Computed values

## Na2Mg2Si2O7 (space group P-31m)
HSE06+BSE results
refractive index at 589 nm with excitons: 1.762
measured: Na2Mg2Si2O7 (phase not stated): refractive index = 1.641 (at 589 nm, least principal value)

## Lu2BiSbO6 (space group R3)
HSE06+BSE results
refractive index at 589 nm with excitons: 2.399

## CaIn2O4 (space group P21/m)
HSE06+BSE results
refractive index at 589 nm with excitons: 2.066

## SrZrO3 (space group R3c)
HSE06+BSE results
refractive index at 589 nm with excitons: 2.179

## wurtzite BeS (space group P63mc)
HSE06+BSE results
refractive index at 589 nm with excitons: 2.451

## Al3SiCN3 (space group Pm)
HSE06+BSE results
refractive index at 589 nm with excitons: 2.275

## ordered Hf0.5Zr0.5O2 (space group Pmn21), -3% [100] uniaxial strain
HSE06+BSE results
refractive index at 589 nm with excitons: 2.427

## α-TeO2 (space group P41212), -2% (110) biaxial strain
HSE06+BSE results
refractive index at 589 nm with excitons: 2.565
measured: unstrained TeO2 (paratellurite, P41212): refractive index = 2.41 (single crystal)

## MgB2GeN4 (space group I-42m), +2.4% [100] uniaxial strain
G0W0+BSE results
refractive index at 589 nm with excitons: 2.283

## NaAg3ZrSe4 (space group P-43m)
G0W0+BSE results
refractive index at 589 nm with excitons: 2.582

## SnPbSi2O8 (space group C2/m), lattice fixed to that of SnGeSi2O8
HSE06+BSE results
refractive index at 589 nm with excitons: 2.003

## HfSn2GeO8 (space group Cmm2)
G0W0+BSE results
refractive index at 589 nm with excitons: 2.057

## chalcopyrite BeGeN2, (001) biaxial strain, ε∥ = +2.4%, ε⊥ = 0
HSE06+BSE results
refractive index at 589 nm with excitons: 2.359

## InGaAl2O6 (space group R-3), -1% [0001] uniaxial strain
HSE06+BSE results
refractive index at 589 nm with excitons: 1.949

## ordered Ga0.25Al0.75N (space group R-3m), -1% (0001) biaxial strain
HSE06+BSE results
refractive index at 589 nm with excitons: 2.347

## Y2Hf2O7 (space group C2/m)
HSE06+BSE results
refractive index at 589 nm with excitons: 1.967

## LuAlO3 (space group P21/m)
HSE06+BSE results
refractive index at 589 nm with excitons: 1.887
measured: LuAlO3 (Pnma): refractive index = 1.94 (single crystal, at 365 nm, Ce-activated)

## GaAl2BN4 (space group I-4)
HSE06+BSE results
refractive index at 589 nm with excitons: 2.292

## BaY2O4 (space group Cmcm)
G0W0+BSE results
refractive index at 589 nm with excitons: 2.072

## Pb2AlNbO6 (space group Fm-3m)
G0W0+BSE results
refractive index at 589 nm with excitons: 2.846

## zinc-blende BP (space group F-43m)
HSE06+BSE results
refractive index at 589 nm with excitons: 3.223
measured: refractive index = 3

## rocksalt SrO (space group Fm-3m), (001) biaxial strain, ε∥ = +1.6%, ε⊥ = 0
HSE06+BSE results
refractive index at 589 nm with excitons: 2.081
measured: unstrained SrO (Fm-3m): refractive index = 1.87 (average index)

## Sr4SiGeO8 (space group F222), +1.5% shear deformation between [100] and [001]
HSE06+BSE results
refractive index at 589 nm with excitons: 1.804

## Ga4AlBN6 (space group R3), +1% uniaxial strain along [0001]
HSE06+BSE results
refractive index at 589 nm with excitons: 2.316